Simulation summary

With r2SCAN+rVV10, we obtain for MgMnTe2 (space group Pna21) a formation energy of -0.78 eV per atom.